According to r²SCAN-L, a B atom occupying a Te lattice site in NaCl-type gallium telluride (3.7% B doping) has a density of states within about 0.4 eV of the Fermi energy of 0.382 states/eV per atom.

According to AM05, Mn3Fe3Pt2Ni2 (P4mm, no. 99) has a density of states within about 0.4 eV of the Fermi energy of 1.011 states/eV per atom, a DOS spin polarization near E_F of -8.65 % and a largest on-site spin moment of 3.480 Bohr magnetons.

According to rVV10, L12-ordered Au3Cu has a density of states within about 0.4 eV of the Fermi energy of 0.272 states/eV per atom.

According to EV93, a neutral Zr-on-Bi antisite in Hf3Zr3VBi2 (P31m) (27-atom cell) (remark: doubtful: the average over energy may be far from the value at the Fermi level itself, and can even change the other way) has a density of states within about 0.4 eV of the Fermi energy of 0.914 states/eV per atom.

At the HISS level, a Cd atom occupying an Al lattice site (site 2 of 4) in ScHf3Al8 (Cm, no. 8) (substituted fraction x = 1/24) shows a density of states within about 0.4 eV of the Fermi energy of 0.275 states/eV per atom.

According to DFT-r2SCAN, Ag substituting for Pd in Fe3PtPdNi3 (P4mm) (1 in 4) has a density of states within about 0.4 eV of the Fermi energy of 0.737 states/eV per atom, a DOS spin polarization near E_F of -62.74 %, a total spin moment per cell of 47.66 Bohr magnetons and a largest on-site spin moment of 3.244 Bohr magnetons.

According to DFT-HSE06, Se substituting for B in WB (C2/c) (1 in 14) has a density of states within about 0.4 eV of the Fermi energy of 0.293 states/eV per atom.

At the DFT-HSE06 level, a neutral Ti monovacancy (10-fold site) in Ti2RhNiSb2 (R3m, no. 160) (24-atom simulation cell) shows a density of states within about 0.4 eV of the Fermi energy of 0.019 states/eV per atom.